| formula | system | functional | remark | initial-state contribution to the Hf 4f7/2 core-level shift relative to the substrate peak [eV] |
|---|---|---|---|---|
| clean (-111) face of HfO<sub>2</sub> in the monoclinic phase | surface Hf atom (bonded to 6 O, and to C of the adsorbate; 0.9 Å below the adsorbate-free surface's top heavy atom; one of 2 alike) beside the adsorbed product of the step CCTBA → CO* + C11H10Co2O5* (CCTBA dissociates at its Co-C bond), θ = 0.76 nm⁻² | r2SCAN ΔSCF on r2SCAN+rVV10 geometries | its lab check passed, but had no case like this; the product may have lower forms; less sure for a transition metal in a compound | -0.07 |